DFT results

compound & symmetry & system & theory & remark & result \\
\hline
Y(EtCp)3 adsorbed on bare Cu(111) & - & coverage 0.67 per nm², intact & r²SCAN+rVV10 & - & closest bonding distance of adsorbate C to surface Cu 2.33 angstrom; largest change in Y-C bond length on adsorption 0.144 angstrom; largest C-C bond length change upon adsorption 0.016 angstrom \\
the aqueous half-reaction [WO(OH)2(H2O)3]⁺ + H⁺ + e⁻ ⇌ [W(OH)3(H2O)3]⁺ & - & - & ωB97M-V/SMD//B3LYP-D4 with 12 explicit outer waters & the method's mean absolute error on like measurements is 0.19 V & standard reduction potential vs. SHE -0.72 V \\
Pt$_{2}$Al$_{3}$ & No. 164 & - & r²SCAN + SOC + Boltzmann transport & the same calculation in r2SCAN missed its lab check & ρ$_{ph}$ along the a axis at 673 K 13.7 μΩ-cm; electron-phonon resistivity at 673 K along [001] 28.0 μΩ-cm; phonon-limited electrical resistivity at 673 K, averaged over directions 16.5 μΩ-cm \\
2H-MoS2 & P63/mmc & Si on Mo's site & DD-RSH-CAM & - & most positive stable charge state 0.00 e; lowest thermodynamically stable charge state -2 e \\
F-43m phase of InP with Si-for-P substitution at 6.25% of the P positions (doping level 1.2×10²¹ cm⁻³) & - & periodic array of neutral dopants, at the undoped r2SCAN+rVV10 lattice, no spin-orbit coupling & DFT-r2SCAN & not checked against measurements & depth of the Fermi level below the VBM (pristine host, same hole density, compensating jellium) 0.271 eV \\
an O vacancy in amorphous In-Zn oxide (In:Zn = 2:1) & - & 168-atom sample no. 3 & HSE06 (relaxed in HSE06) + transition-state theory with r²SCAN prefactors & a learned potential made the glass; not checked against measurements; corrected for the glass's own relaxation; a lower path may be missing & log₁₀ D$_{q}$ (cm² s⁻¹), q = +2, at 100 °C -16.1; log₁₀ D$_{q}$ (cm² s⁻¹), q = +2, at 200 °C -12.7; log₁₀ D$_{q}$ (cm² s⁻¹), q = +2, at 300 °C -10.6; log₁₀ D$_{q}$ (cm² s⁻¹), q = +2, at 400 °C -9.2 \\
an adlayer of CH3O on Si-terminated TiSi(210) (axes b < c < a) & - & 0.97 nm² cell & rev-vdW-DF2 & not checked against measurements; the surface itself rearranges; at best metastable in rev-vdW-DF2; may be far too high, as forms that rebuild the surface were set aside & mean energy of formation per adspecies at a surface density of 14.4 nm⁻², relative to CH$_{4}$(g), H$_{2}$O(g) and H$_{2}$(g) 1.19 eV \\
interstitial H in amorphous In-Ga-O with an In/Ga atomic ratio of 3/1 & - & 180-atom sample no. 5 & DFT-r2SCAN & a learned potential made the glass; not checked against measurements & E$_{mean}$ over all O sites − E$_{min}$ (lowest found), charge state +1 1.13 eV; standard deviation of the O-site energies, all sites, +1 charge state 0.47 eV \\
a 5-atom Cu cluster on TiN(111), with a full layer of F in the places of the next N & - & lowest form found, unreacted with the surface & RPBE & the same calculation in r2SCAN+rVV10 missed its lab check; the program warned about an electronic state; an idealized termination; the flat form isn't level & energy gain per atom on clustering of isolated adatoms (positive if clustering is favorable) 1.52 eV; energy cost of splitting off one atom as an isolated adatom 1.96 eV; E$_{f}$/atom, referenced to the bulk metal 1.51 eV; cluster binding energy per atom with respect to atoms in vacuum (> 0 if bound) 1.53 eV; energy cost of dividing into two surface-bound clusters with 3 and 2 atoms 1.94 eV \\
a-Al$_{2}$O$_{3}$ (7.2 OH/nm²) & - & reaction Mo(CO)6 → Mo(CO)5* + CO at a full inhibitor layer of isopropanol (bound by iPrOH + OH* → C3H7O* + H2O; 3.6 per nm²), less one molecule per cell,, 1.11 nm² cell & rev-vdW-DF2//r²SCAN+rVV10 & not checked against measurements; one patch of a glass that a learned potential made; the slab has a lower form & E$_{TS}$ − E(separated reactants) 1.17 eV; activation energy E$_{a}$ referenced to the adsorbed state 1.66 eV; reaction energy before product desorption, relative to the separated reactants 0.80 eV; reaction energy between isolated reactants and isolated products 0.85 eV \\
HNMe2 adsorbed on α-cristobalite SiO2(101) with 2.4 OSiMe3 and 2.4 OH per nm² & - & coverage 0.61 per nm², intact & r²SCAN+rVV10 & not checked against measurements; distant slab atoms move, so it may depend on the cell's size; one of several forms of this termination & E$_{slab}$+ads − E$_{slab}$ − E$_{ads}$,free -0.69 eV \\
O at the Σ3 (111)[1-10] STGB in bcc Mo & - & interstitial, 5.82 solute atoms per nm² & PBEsol + Landauer transport & the same calculation in r2SCAN missed its lab check on pure metals' clean boundaries & increase in resistance-area product over the clean boundary 0.123 fΩ m²; Sharvin-corrected specific resistance 0.892 fΩ m²; average reflection probability R 52.7 %; Landauer G/A 0.5908 ×10¹⁵ S/m² \\